Simulation summary

AlN, pair made of hydrogen in an interstitial position and a germanium-for-aluminum substitution, charge -1, spin 1/2, about Cs symmetry, nucleus: Al with 4 N at 1.84 to 1.91 Å, 3.3 Å from the atom with the most spin, mean of 2 alike | PBEsol on HSE06 geometries (remark: this charge is never the stable one; rough, as it's sensitive to the k-mesh; the isotropic part lacks core polarization) | isotropic component of the aluminum-27 hyperfine interaction -3.47 MHz | ²⁷Al anisotropic hyperfine constant b (A∥ = a + 2b) -0.41 MHz